First-principles data

| crystal | space group | case | functional | remark | result |
|---|---|---|---|---|---|
| CrCo$_{3}$Tl$_{2}$Se$_{4}$ | P$\bar{4}$m2 | - | rev-vdW-DF2 | doubtful | lattice constant a 3.854 Å; lattice constant c 13.62 Å; density 7.825 g/cm³; mean distance to the nearest neighbour 2.548 Å; shortest distance from Se to its first shell of neighbours 2.341 Å; longest distance from Se to its first shell of neighbours 2.391 Å |
| CdMgC$_{2}$S$_{6}$ | R$\bar{3}$ | +1% (0001) biaxial strain | r2SCAN meta-GGA | - | lattice constant a 5.999 Å; lattice constant c 18.66 Å; density 3.024 g/cm³; mean distance to the nearest neighbour 1.898 Å; shortest distance from Mg to its first shell of neighbours 2.604 Å; longest distance from Mg to its first shell of neighbours 2.604 Å |
| YSc6InN8 | Cmmm | +4.5% biaxial strain in the (001) plane | DFT (PBE) | - | lattice constant a 6.784 Å; lattice constant b 9.636 Å; lattice constant c 6.370 Å; density 4.669 g/cm³; mean distance to the nearest neighbour 2.314 Å; shortest distance from Sc to its first shell of neighbours 2.277 Å |
| Mo$_{2}$IrCo | P3m1 | +0.5% (0001) biaxial strain | DFT (PBEsol) | - | lattice constant a 2.723 Å; lattice constant c 8.694 Å; density 13.17 g/cm³; mean distance to the nearest neighbour 2.589 Å; shortest distance from Ir to its first shell of neighbours 2.606 Å; longest distance from Ir to its first shell of neighbours 2.723 Å |
| In$_{2}$PCl | P$\bar{6}$m2 | under an applied pressure of 1 GPa | rev-vdW-DF2 | - | lattice constant a 4.151 Å; lattice constant c 17.11 Å; density 3.850 g/cm³; mean distance to the nearest neighbour 2.652 Å; mean distance from the Cl site to its 3 nearest neighbours 2.827 Å |
| LiEuIr | Pnma | - | PBE+U | - | lattice constant a 7.220 Å; lattice constant b 4.172 Å; lattice constant c 8.190 Å |
| Cd$_{2}$MnGeO$_{5}$ | P4/nmm | - | PBE+U | - | lattice constant a 6.939 Å; lattice constant c 5.141 Å |
| BaSrMn$_{2}$O$_{6}$ | P6$_{3}$/mmc | +3% (0001) biaxial strain | DFT (PBEsol) | not the ground state | lattice constant a 5.714 Å; lattice constant c 8.973 Å; density 5.639 g/cm³; mean distance to the nearest neighbour 2.096 Å; shortest distance from O to its first shell of neighbours 1.906 Å; longest distance from O to its first shell of neighbours 1.927 Å |